DFT results

single WS2 layer in the AcA position atop an AbA BaB-stacked MoS2 homobilayer, registry given bottom first, anions in caps, strained to a shared lattice constant a / r2SCAN+rVV10 (remark: not checked against measurements) / spacing between the facing atomic planes of layers 1 and 2 (from the bottom) 3.120 Å / spacing between the facing atomic planes of layers 2 and 3 (from the bottom) 3.119 Å
5-layer stack of WS2 in AbA CaC BcB CaC AcA stacking, stacking notation starts at the bottom, capitals mark anions / rev-vdW-DF2 (remark: not checked against measurements) / spacing between the facing atomic planes of layers 1 and 2 (from the bottom) 3.051 Å / spacing between the facing atomic planes of layers 2 and 3 (from the bottom) 3.050 Å / spacing between the facing atomic planes of layers 3 and 4 (from the bottom) 3.050 Å / spacing between the facing atomic planes of layers 4 and 5 (from the bottom) 3.056 Å
4-layer MoS2 nanosheet with mixed stacking (AbA BcB CbC BaB), stacking notation starts at the bottom, capitals mark anions / LDA (remark: not checked against measurements) / spacing between the facing atomic planes of layers 1 and 2 (from the bottom) 2.893 Å / spacing between the facing atomic planes of layers 2 and 3 (from the bottom) 2.930 Å / spacing between the facing atomic planes of layers 3 and 4 (from the bottom) 2.895 Å
5-layer stack of BN in Ab Bc Ab Bc Cb stacking, stacking notation starts at the bottom, capitals mark anions / r2SCAN+rVV10 / spacing between the facing atomic planes of layers 1 and 2 (from the bottom) 3.276 Å / spacing between the facing atomic planes of layers 2 and 3 (from the bottom) 3.261 Å / spacing between the facing atomic planes of layers 3 and 4 (from the bottom) 3.262 Å / spacing between the facing atomic planes of layers 4 and 5 (from the bottom) 3.289 Å